With r2SCAN on HSE06 geometries, we obtain for interstitial Ta in β-Si3N4 (P63/m) (charge +3, spin 1, about S6 symmetry, nucleus: N with 3 Si at 1.78 to 1.80 Å and 1 Ta at 2.34 Å, 2.34 Å from the atom with the most spin, mean of 6 alike) a ¹⁴N NQCC of -0.90 MHz and a net unpaired spin inside the atomic Voronoi polyhedron of 0.029 electrons.

With r2SCAN on HSE06 geometries, we obtain for Fe at the Ga position in wurtzite GaN (P6$_3$mc, no. 186) (charge 0, spin 5/2, about C3v symmetry, nucleus: N with 3 Ga at 1.94 to 1.95 Å and 1 Fe at 1.96 Å, 1.96 Å from the atom with the most spin, mean of 3 alike) a ¹⁴N NQCC of -0.76 MHz and a net unpaired spin inside the atomic Voronoi polyhedron of 0.185 electrons.